titanium palladium gallium antimonide (Ti2Pd2GaSb) (space group I-42d, No. 122), (110)-oriented surface, t_film = 6.4 Å by LDA (remark: doubtful: it includes the strain energy of another functional's geometry) → surface formation energy 1.9 J/m2
FrLiPo (space group P4/nmm), (100) surface, 10.3 Å film by HSE12s+SOC (remark: doubtful: it includes the strain energy of another functional's geometry) → surface formation energy 0.2 J/m2
Nb3AsP2 (space group Fdd2, No. 43), (100)-oriented surface, t_film = 4.8 Å by PBEsol → surface formation energy 2.1 J/m2
hafnium tantalum silicide (HfTaSi) (space group I4/mmm, No. 139), (001)-oriented surface, t_film = 14.5 Å by PBEsol → surface formation energy 2.2 J/m2
IrNi4 (space group I4/m), (101) surface, 9.0 Å film by r2SCAN (remark: doubtful: it includes the strain energy of another functional's geometry) → surface formation energy 2.5 J/m2
chromium indium aluminum carbide (Cr4InAlC2) (space group P-6m2, No. 187), (11-20)-oriented surface, t_film = 7.2 Å by BEEF-vdW (remark: doubtful: it includes the strain energy of another functional's geometry) → surface formation energy 2.1 J/m2
intermetallic Mg3RhPt2In3 (space group P-62m, No. 189), (10-10)-oriented surface, t_film = 13.3 Å by HSE12 (remark: doubtful: it includes the strain energy of another functional's geometry) → surface formation energy 1.2 J/m2
intermetallic FeCo5Ga4 (space group P4/mmm, No. 123), (110)-oriented surface, t_film = 8.0 Å by PBEsol → surface formation energy 1.9 J/m2
intermetallic Fe7Ir (space group I4/mmm, No. 139), (100)-oriented surface, t_film = 10.1 Å by HSE06 (remark: doubtful: it includes the strain energy of another functional's geometry) → surface formation energy 2.3 J/m2
palladium selenide (Pd5Se) (space group C2/m, No. 12), (100)-oriented surface, t_film = 11.5 Å by r²SCAN+SOC → surface formation energy 1.1 J/m2
yttrium nickel silicide (Y3Ni2Si2) (space group Immm, No. 71), (010)-oriented surface, t_film = 10.1 Å by PBEsol → surface formation energy 1.6 J/m2
marcasite-type osmium ditelluride, (100)-oriented surface, t_film = 21.1 Å by LDA (remark: doubtful: it includes the strain energy of another functional's geometry) → surface formation energy 2.0 J/m2
Ag2GeSbS4 (space group Pmn2_1, No. 31), (010)-oriented surface, t_film = 12.0 Å by r2SCAN → surface formation energy 0.2 J/m2
intermetallic FeIrGa (space group P-62m, No. 189), (10-10)-oriented surface, t_film = 4.1 Å by optPBE-vdW (remark: doubtful: it includes the strain energy of another functional's geometry) → surface formation energy 1.8 J/m2
intermetallic Ti2IrRh (space group Cmcm, No. 63), (001)-oriented surface, t_film = 8.5 Å by r²SCAN+D3(BJ)-ATM (remark: doubtful: it includes the strain energy of another functional's geometry) → surface formation energy 2.6 J/m2
intermetallic Mg4CuIn (space group C2/c, No. 15), (100)-oriented surface, t_film = 7.6 Å by r2SCAN → surface formation energy 0.9 J/m2
NaReO4 (space group I41/a), (001) surface, 8.7 Å film by SevenNet-l3i5 (machine-learned potential) → surface formation energy 0.2 J/m2
NiAs-type IrSb, (11-20)-oriented surface, t_film = 12.0 Å by r²SCAN+SOC (remark: doubtful: it includes the strain energy of another functional's geometry) → surface formation energy 1.1 J/m2
Sr2Ir2Sn (space group C2/c), (100) surface, 9.9 Å film by LDA (remark: doubtful: it includes the strain energy of another functional's geometry) → surface formation energy 1.4 J/m2
intermetallic Mg4ScRh5 (space group P4/mmm, No. 123), (110)-oriented surface, t_film = 8.8 Å by r²SCAN+SOC (remark: doubtful: it includes the strain energy of another functional's geometry) → surface formation energy 1.7 J/m2
rhodium niobium oxide (RhNbO4) (space group P2/c, No. 13), (010)-oriented surface, t_film = 17.1 Å by r²SCAN+D3(BJ) → surface formation energy 1.8 J/m2
Ru2Co (space group P-3m1), (0001) surface, 6.3 Å film by PBEsol → surface formation energy 2.7 J/m2
intermetallic Ti3TaSn2 (space group P-3m1, No. 164), (10-10)-oriented surface, t_film = 16.1 Å by rVV10 (remark: doubtful: it includes the strain energy of another functional's geometry) → surface formation energy 1.7 J/m2
BaMgO2 (space group P4/nmm), (100) surface, 9.8 Å film by r2SCAN → surface formation energy 1.0 J/m2
strontium palladium phosphide (Sr2Pd4P3) (space group I-4m2, No. 119), (100)-oriented surface, t_film = 6.3 Å by HSE06 (remark: doubtful: it includes the strain energy of another functional's geometry) → surface formation energy 1.1 J/m2
InGa4AsSb4 (space group R3m), (11-20) surface, 8.6 Å film by PBEsol → surface formation energy 0.5 J/m2
intermetallic IrAl2 (space group P-62m, No. 189), (10-10)-oriented surface, t_film = 12.3 Å by PET-OMAD-S (machine-learned potential) → surface formation energy 1.9 J/m2
zirconium platinum silicide (ZrPtSi2) (space group Cmcm, No. 63), (001)-oriented surface, t_film = 3.9 Å by r2SCAN → surface formation energy 1.6 J/m2
hafnium tantalum germanide (HfTaGe) (space group P4/nmm, No. 129), (100)-oriented surface, t_film = 9.5 Å by HISS+SOC (remark: doubtful: it includes the strain energy of another functional's geometry) → surface formation energy 2.7 J/m2
indium aluminum antimonide (In3AlSb4) (space group P3m1, No. 156), (11-20)-oriented surface, t_film = 6.8 Å by MS-B86bl (remark: doubtful: it includes the strain energy of another functional's geometry) → surface formation energy 0.3 J/m2
Ge5Si4C (space group R3m), (11-20) surface, 7.6 Å film by mBEEF (remark: doubtful: it includes the strain energy of another functional's geometry) → surface formation energy 1.0 J/m2
intermetallic Au2Zn2In (space group P4/mbm, No. 127), (100)-oriented surface, t_film = 3.9 Å by r2SCAN → surface formation energy 0.9 J/m2